Compound; Space group; Functional; Remark; ΔH_f [eV per atom]
ordered PdGe0.5Si0.5; Pmn21; DFT (PBEsol); doubtful: it includes the strain energy of another functional's geometry; -0.5
ScInN2; C2/m; MACE-MPA-0 (machine-learned potential); -; -0.8
Sn3Ge4C; P-43m; DFT-LDA; -; 0.4
TiTaSi4; C2/m; revPBE; doubtful: it includes the strain energy of another functional's geometry; -0.4
Ti4TaSiGe6; P2; DFT (PBEsol); -; -0.4
YNbO4; P2/c; r2SCAN meta-GGA; -; -3.5
ordered In0.5Al0.5N; P3m1; DFT (PBEsol); doubtful: it includes the strain energy of another functional's geometry; -0.7
CsErSe3S; Aem2; MACE-MPA-0 (machine-learned potential); not the ground state; -1.2